- tetragonal CaAuCuGe2 in I-4m2: PBEsol minimum optical phonon frequency ω_min at the Γ point (imaginary modes negative) 27.11 cm^-1
- Au2SnBi in P-6m2: PBEsol minimum optical phonon frequency ω_min at the Γ point (imaginary modes negative) 56.01 cm^-1
- tetragonal Au2Ag2SnBi in I4mm: SevenNet-0 (machine-learned potential) minimum optical phonon frequency ω_min at the Γ point (imaginary modes negative) 25.11 cm^-1
- tetragonal Zr4NiGa in P4/mcc: PET-OMat-S (machine-learned potential) minimum optical phonon frequency ω_min at the Γ point (imaginary modes negative) 87.43 cm^-1
- monoclinic Nb2W8Mo in C2/m: PET-MAD-S 1.6 (machine-learned potential) minimum optical phonon frequency ω_min at the Γ point (imaginary modes negative) 99.46 cm^-1
- SrCoNi2 in R-3m: LDA minimum optical phonon frequency ω_min at the Γ point (imaginary modes negative) 75.75 cm^-1
- rhombohedral IrAlF6 in R-3: PET-MAD-S 1.6 (machine-learned potential) minimum optical phonon frequency ω_min at the Γ point (imaginary modes negative) 165.2 cm^-1
- cubic TiPdZnAl in F-43m: PBEsol minimum optical phonon frequency ω_min at the Γ point (imaginary modes negative) 121.5 cm^-1
- cubic PtGaGe in F-43m: MACE-MPA-0 (machine-learned potential) minimum optical phonon frequency ω_min at the Γ point (imaginary modes negative) 139.6 cm^-1
- Ba2HgSbBi in Cmc21: PBEsol minimum optical phonon frequency ω_min at the Γ point (imaginary modes negative) 31.48 cm^-1
- TaIr2Cu in I4/mmm: PET-MAD-S 1.6 (machine-learned potential) minimum optical phonon frequency ω_min at the Γ point (imaginary modes negative) 129.3 cm^-1
- RbCl3 in P-1: PET-OMat-S (machine-learned potential) minimum optical phonon frequency ω_min at the Γ point (imaginary modes negative) 25.33 cm^-1
- tetragonal Fe4Pt3Ni in P4/mmm: EAM (force field) minimum optical phonon frequency ω_min at the Γ point (imaginary modes negative) 54.42 cm^-1
- rhombohedral ordered Hf0.5Ti0.5NiSi in R3m: PBEsol minimum optical phonon frequency ω_min at the Γ point (imaginary modes negative) 134.8 cm^-1
- tetragonal Cs2VOF5 in I4mm: PET-OMAD-S (machine-learned potential) minimum optical phonon frequency ω_min at the Γ point (imaginary modes negative) 56.77 cm^-1
- monoclinic VNbO4 in C2/m: PET-OMat-S (machine-learned potential) minimum optical phonon frequency ω_min at the Γ point (imaginary modes negative) 102.2 cm^-1
- monoclinic Ca2Pd2Bi in C2/c: PBEsol minimum optical phonon frequency ω_min at the Γ point (imaginary modes negative) 54.81 cm^-1
- monoclinic SrCF in C2/m: SevenNet-0 (machine-learned potential) minimum optical phonon frequency ω_min at the Γ point (imaginary modes negative) 55.82 cm^-1
- Hf2ZnSi in P21/m: PET-MAD-S 1.6 (machine-learned potential) minimum optical phonon frequency ω_min at the Γ point (imaginary modes negative) 83.34 cm^-1
- tetragonal YScAuAg in P4mm: PBEsol minimum optical phonon frequency ω_min at the Γ point (imaginary modes negative) 73.97 cm^-1
- tetragonal Zn2OSe in I-42d: PBEsol minimum optical phonon frequency ω_min at the Γ point (imaginary modes negative) 81.04 cm^-1
- Sc4NS in C2/m: PBEsol minimum optical phonon frequency ω_min at the Γ point (imaginary modes negative) 161.5 cm^-1
- YScCu2O4 in P-3m1: PBEsol minimum optical phonon frequency ω_min at the Γ point (imaginary modes negative) 42.48 cm^-1
- hexagonal ordered Cr2In0.5Al0.5C in P-6m2: PBEsol minimum optical phonon frequency ω_min at the Γ point (imaginary modes negative) 80.21 cm^-1